DFT results

(11-20)-oriented rhombohedral At5K4Na surface (space group R-3m, rhombohedral), 10.0 Å thick by DFT-PBEsol => CBM depth below vacuum 2.5 eV
monoclinic As2BiSc4 (space group P2_1/m, monoclinic), neutral vacancy on the scandium sublattice (8-fold site), 28-atom simulation cell by hybrid DFT (HSE06) => electronic density of states near the Fermi level (within about 0.4 eV) 0.490 states/eV per atom
monoclinic Al2Ca2Ga (space group C2/m, monoclinic) by hybrid DFT (HSE06) => electronic density of states near the Fermi level (within about 0.4 eV) 0.346 states/eV per atom
A15 AuTa3, vanadium on the gold site, 25% V doping by DFT (r2SCAN) => cell parameter a 5.201 Å, average bond length at the dopant site (12 nearest neighbors) 2.817 Å, lattice volume change on a per-atom basis -0.549 %
monoclinic CdHg7S4Se4 (space group Pm, monoclinic), neutral antisite sulfur on the selenium sublattice (site 1 of 4), 32-atom cell, chemical potentials of the pure elements by GAM (remark: doubtful: it includes the strain energy of another functional's geometry) => defect formation enthalpy ΔH_f 0.0 eV
trigonal MoTa2 (space group P-3m1, trigonal), zirconium on the tantalum site (next to 6 Mo and 2 Ta), site fraction 1/24 by r2SCAN+SOC => electronic density of states near the Fermi level (within about 0.4 eV) 0.977 states/eV per atom
hexagonal Al3PdSi2Y3 (space group P-62m, hexagonal) by hybrid DFT (HSE06) => calculated E_g 0.0 eV
monoclinic CdMg2O3 (space group P2/m, monoclinic) by DFT-PBEsol => mean bond length at the Cd site for 6-fold coordination 2.267 Å
hexagonal Pd6Si4Zr (space group P-6m2, hexagonal), cadmium on the palladium site (11-fold site), site fraction 1/36 by PET-OMat-S (machine-learned potential) => substitution energy 2.0 eV
ClScSe, neutral vacancy on the scandium sublattice in a sheet, 36-atom cell, chemical potentials of the pure elements by DFT (LDA) (remark: doubtful: it includes the strain energy of another functional's geometry) => defect formation enthalpy ΔH_f 7.6 eV
trigonal CsFeMo2O8 (space group P-3, trigonal) by DD-r2SCANH (remark: not the ground state) => calculated largest E_g near the Fermi energy 5.060 eV, calculated electronic gap between occupied and empty levels 5.060 eV, maximum local spin moment 4.280 μ_B
monoclinic K4O4Th (space group C2/m, monoclinic), neutral oxygen interstitial, 27-atom simulation cell by DFT (r2SCAN) => largest host-atom relaxation distance 0.155 Å
Ni4Pd, (100)-oriented film, slab thickness ca. 7 Å, Miller indices {211} in the underlying cubic lattice, Pt substitution at the outermost Ni positions by DFT-PBEsol => average nearest-neighbor distance 2.445 Å, out-of-plane distance between the outermost atoms 6.573 Å, first-neighbor distance from a substitutional site to the film's host atoms 2.456 Å
rhombohedral LaSSeY (space group R3m, rhombohedral), neutral vacancy on the yttrium sublattice, 28-atom simulation cell by r2SCAN+SOC => electronic density of states near the Fermi level (within about 0.4 eV) 0.416 states/eV per atom
BaMgAgGe2 (space group I-4m2), (100) surface, 6.8 Å film by hybrid DFT (HSE06) => work function φ 3.5 eV
monoclinic GeSiTiZr (space group Pm, monoclinic) by DFT (r2SCAN) => cell parameter a 5.238 Å, b lattice parameter 3.708 Å, lattice parameter c 7.415 Å
Hf2O (space group Pnnm), N substituting for O, 1 in 8 by DFT (LDA) (remark: doubtful: it includes the strain energy of another functional's geometry) => substitution energy 1.3 eV
(110)-oriented orthorhombic S2SnSr surface (space group Pmn2_1, orthorhombic), 11.7 Å thick by DFT (r2SCAN) => surface energy γ 0.7 J/m2
orthorhombic DyGa3InTi2 (space group Fmm2, orthorhombic) by DFT-PBEsol => electronic density of states near the Fermi level (within about 0.4 eV) 1.468 states/eV per atom, spin polarization around the Fermi energy -42.51 %, maximum local spin moment 4.713 μ_B, mixing energy relative to DyTi2Ga4 and DyTi2In4 in the I4/mmm structure 23.41 meV per atom
tetragonal TiVZn4 (space group P4/mmm, tetragonal) by MACE-MPA-0 (machine-learned potential) => elastic constant C44 95.64 GPa, Poisson's ratio from the Hill-averaged bulk and shear moduli 0.310, longitudinal wave velocity of the polycrystalline aggregate 4.832 km/s, transverse acoustic velocity v_T in polycrystalline form 2.537 km/s, θ_D from the mean sound velocity 347.5 K
Cs2MgBr4 (space group I4/mmm), (100) surface, 8.0 Å film by hybrid DFT (HSE06) => calculated E_g 4.3 eV
MgLaPdSi2 (space group I-4m2), Sn substituting for Si, 1 in 10 by DFT (r2SCAN) => cell parameter a 4.256 Å, lattice parameter c 10.94 Å, average bond length at the dopant site (5 nearest neighbors) 2.724 Å, lattice volume change on a per-atom basis 2.481 %
(100)-oriented tetragonal C2NiSc surface (space group P4/nmm, tetragonal), 10.0 Å thick by DFT-PBEsol => electronic density of states near the Fermi level (within about 0.2 eV) 0.464 states/eV per atom
rhombohedral Co3FeNi3Pt (space group R-3m, rhombohedral) by DFT-PBEsol => cell parameter a 5.023 Å, lattice parameter c 12.30 Å
orthorhombic N4Sc3Zr (space group Cmmm, orthorhombic), neutral vacancy on the nitrogen sublattice (next to 4 Sc and 2 Zr), 32-atom cell, chemical potentials of the pure elements by DFT-PBEsol => defect formation enthalpy ΔH_f 4.1 eV
cubic MoO2 (space group Fm-3m, cubic), fluorine on the oxygen site, site fraction 1/32 by DFT-PBEsol => substitution energy 0.6 eV
(110)-oriented B2 RhZn surface, 6.3 Å thick by hybrid DFT (HSE06) => calculated E_g 0.0 eV
(001)-oriented wolframite-type MgMoO4 surface, 9.8 Å thick by r2SCAN+rVV10 => ionization potential 8.3 eV
monoclinic Ag2AuIn2Pd2 (space group C2/m, monoclinic), neutral boron at an interstitial site, 28-atom simulation cell by DFT (r2SCAN) => largest host-atom relaxation distance 0.388 Å
monoclinic Cd3Ge2HgTe8 (space group C2, monoclinic) by hybrid DFT (HSE06) => mass per unit volume 5.678 g/cm³, average nearest-neighbor distance 2.665 Å, cell parameter a 9.259 Å, b lattice parameter 11.63 Å, lattice parameter c 9.259 Å, conventional unit cell angle β 90.00 degrees
triclinic AuSn3Sr3 (space group P-1, triclinic) by hybrid DFT (HSE06) => electronic density of states near the Fermi level (within about 0.4 eV) 0.246 states/eV per atom
cubic CoNi7 (space group Fm-3m, cubic), neutral vacancy on the nickel sublattice (next to 2 Co and 10 Ni), 32-atom supercell, Ni-rich conditions by DFT (r2SCAN) (remark: doubtful: it includes the strain energy of another functional's geometry) => defect formation enthalpy ΔH_f 1.6 eV